Crystal  Theory  Remark  Segregation energy from the same defect in bulk TaN (negative if bound) [eV]
Ta vacancy diffusing along the (101̄1) twin boundary of WC-prototype TaN  RPBE  not checked against measurements  -1.06